When tantalum dihydride [P63mc] is calculated with DFT-r2SCAN, the density is 13.17 g/cm³, the energy above competing phases is 10 meV/atom, the cohesive energy is 4.36 eV/atom and the states at Fermi level is 0.21 per eV per atom. We ran DFT-r2SCAN on Pb4Ca3Ge [I4/mcm] and found that its density is 7.32 g/cm³, its energy above competing phases is 118 meV/atom, its cohesive energy is 3.11 eV/atom and its states at Fermi level is 0.58 per eV per atom. When ReHfSi [P-62m] is calculated with r2SCAN+rVV10, the density is 13.99 g/cm³, the energy above competing phases is -229 meV/atom, the cohesive energy is 7.35 eV/atom and the states at Fermi level is 0.22 per eV per atom. We ran r2SCAN+rVV10 on calcium chloride [Pbcn] and found that its density is 2.26 g/cm³, its energy above competing phases is 8 meV/atom and its cohesive energy is 4.41 eV/atom. Experimentally, CaCl2 (Pnnm) has a cohesive energy of 1217.4 kJ/mol, or 4.2058 eV per atom (298 K, standard enthalpy of atomisation). Experimentally, CaCl2 (hydrophilite, Pnnm) has a density of 2.22 g/cm³ (synthetic). We ran r2SCAN+rVV10 on Ag5NaAs [P4/nmm] and found that its density is 8.04 g/cm³, its energy above competing phases is 51 meV/atom, its cohesive energy is 2.96 eV/atom and its states at Fermi level is 0.33 per eV per atom. When ReSbO6 [R-3] is calculated with DFT-r2SCAN, the density is 6.90 g/cm³, the energy above competing phases is 45 meV/atom and the cohesive energy is 4.89 eV/atom. We ran DFT-r2SCAN on Cr2NiSe2S2 [C2/m] and found that its density is 5.22 g/cm³ and its cohesive energy is 4.00 eV/atom. When calcium peroxide [Pa-3] is calculated with DFT-r2SCAN, the density is 3.02 g/cm³ and the cohesive energy is 4.68 eV/atom. When CaO2 (I4/mmm) is measured, the density is 3.23 g/cm³.